First-principles data

Compound	Symmetry	System	Theory	Remark	Energy of substitution [eV]
As4BGaIn2	Pmm2	S(As) (next to 2 B), 1 out of 16	HSE06	doubtful: it includes the strain energy of another functional's geometry	-0.55
pyrochlore La2O7Sn2	-	Ca(La), 1 out of 8	PBEsol	-	3.54
ZrTi2PdO	I4/mcm	N substituting for O, 1 in 6	HSE06	-	1.29
Cu3In4Ni5	P3m1	Sn(In) (next to 3 Cu, 3 In and 8 Ni), 1 out of 12	HSE06	doubtful: it includes the strain energy of another functional's geometry	-0.15
B4HfTi2	Immm	vanadium at the Ti position, 1 out of 10	MS0	doubtful: it includes the strain energy of another functional's geometry	0.24
Sc3SiC	Pm-3m	Ni substituting for Si, 1 in 7	PBEsol	-	1.95
Ga2Nb2Ti	P4/mbm	Zr(Ti), 1 out of 6	SevenNet-l3i5 (machine-learned potential)	-	0.10
Cd2HgSeTe2	Cmc21	Cl substituting for Se, 1 in 6	HSE06	doubtful: it includes the strain energy of another functional's geometry	0.51
HfSn2PtSe8	P3m1	Nb substituting for Sn (site 1 of 2), 1 in 6	SCAN+rVV10	doubtful: it includes the strain energy of another functional's geometry	-1.24
Ag3AlSn4Sr2	C222	Eu(Sr), 1 out of 6	PBEsol	-	0.01
tetragonal ADA (AsH6NO4)	-	S(N), 1 out of 4	r2SCAN	doubtful: the cell's symmetry or starting geometry may have kept it from a lower structure	4.24
In2PtY6	P-62m	Pb(In), 1 out of 6	PET-OMAD-S (machine-learned potential)	-	-0.38
phi-AgIn2	I4/mcm	Ni substituting for In, 1 in 16	PBEsol	-	0.76
B1 CdO	-	S(O), 1 out of 16	r2SCAN	-	1.89
InLa4Te3	I4/mmm	Ga(In), 1 out of 4	r²SCAN+SOC	doubtful: it includes the strain energy of another functional's geometry	-0.12
Cu5Ni2Pt	Pbam	Ag(Ni), 1 out of 8	r2SCAN	-	0.34